| Compound | Space group | Case | Theory | Result |
|---|---|---|---|---|
| Co₃Ni | No. 59 | - | MACE-MPA-0 (machine-learned potential) | atomic volume 10.9 Å³/atom |
| TiTaO₄ | No. 13 | (0 0 1) surface, film thickness 5.0 Å | r2SCAN+SOC | conduction band minimum below the vacuum level 4.08 eV |